## Ba3InP [C2/m]
r2SCAN+rVV10 results
mean Bader charge on barium atoms: 1.15 e
mean Bader charge on indium atoms: -1.57 e
mean Bader charge on phosphorus atoms: -1.88 e

## Ba2Pd2In [C2/c]
r2SCAN meta-GGA results
mean Bader charge on barium atoms: 1.15 e
mean Bader charge on palladium atoms: -1.00 e
mean Bader charge on indium atoms: -0.30 e

## NiPdSe2 [P-1]
r2SCAN meta-GGA results
mean Bader charge on nickel atoms: 0.52 e
mean Bader charge on palladium atoms: 0.16 e
mean Bader charge on selenium atoms: -0.34 e

## Ga2SnCl8 [C2/m]
r2SCAN+rVV10 results
mean Bader charge on gallium atoms: 1.65 e
mean Bader charge on tin atoms: 1.39 e
mean Bader charge on chlorine atoms: -0.59 e

## ZrVCr [Imma]
r2SCAN meta-GGA results
mean Bader charge on zirconium atoms: 1.09 e
mean Bader charge on vanadium atoms: -0.24 e
mean Bader charge on chromium atoms: -0.85 e

## Ni6Ga2N [P4/mmm]
r2SCAN meta-GGA results
mean Bader charge on nickel atoms: 0.08 e
mean Bader charge on gallium atoms: 0.38 e
mean Bader charge on nitrogen atoms: -1.22 e

## Y6RhBr10 [P-1]
r2SCAN+rVV10 results
mean Bader charge on yttrium atoms: 1.79 e
mean Bader charge on rhodium atoms: -3.07 e
mean Bader charge on bromine atoms: -0.77 e

## K3NpV2S6 [C2/m]
r2SCAN meta-GGA results
mean Bader charge on potassium atoms: 0.80 e
mean Bader charge on neptunium atoms: 1.99 e
mean Bader charge on vanadium atoms: 1.48 e
mean Bader charge on sulfur atoms: -1.22 e

## Cu4MnCl6F [F-43m]
r2SCAN+U results
mean Bader charge on copper atoms: 0.80 e
mean Bader charge on manganese atoms: 1.47 e
mean Bader charge on chlorine atoms: -0.65 e
mean Bader charge on fluorine atoms: -0.78 e

## BaPd3F9 [C2221]
r2SCAN meta-GGA results
mean Bader charge on barium atoms: 1.77 e
mean Bader charge on palladium atoms: 1.34 e
mean Bader charge on fluorine atoms: -0.64 e

## Na6HgO4 [P63mc]
r2SCAN meta-GGA results
mean Bader charge on sodium atoms: 0.84 e
mean Bader charge on mercury atoms: 0.60 e
mean Bader charge on oxygen atoms: -1.41 e

## ordered LaSn0.5Ge0.5 [P21/m]
r2SCAN meta-GGA results
mean Bader charge on lanthanum atoms: 1.30 e
mean Bader charge on tin atoms: -1.18 e
mean Bader charge on germanium atoms: -1.41 e

## Cu4AgZn5 [P4/mmm]
r2SCAN meta-GGA results
mean Bader charge on copper atoms: -0.18 e
mean Bader charge on silver atoms: -0.25 e
mean Bader charge on zinc atoms: 0.19 e

## ZrNiH [Cmcm]
r2SCAN meta-GGA results
mean Bader charge on zirconium atoms: 1.63 e
mean Bader charge on nickel atoms: -0.97 e
mean Bader charge on hydrogen atoms: -0.66 e

## Nb3VB7 [Cmcm]
r2SCAN meta-GGA results
mean Bader charge on niobium atoms: 1.38 e
mean Bader charge on vanadium atoms: 1.13 e
mean Bader charge on boron atoms: -0.75 e

## Na3La2YSe6 [C2/m]
r2SCAN+rVV10 results
mean Bader charge on sodium atoms: 0.86 e
mean Bader charge on lanthanum atoms: 1.84 e
mean Bader charge on yttrium atoms: 1.98 e
mean Bader charge on selenium atoms: -1.37 e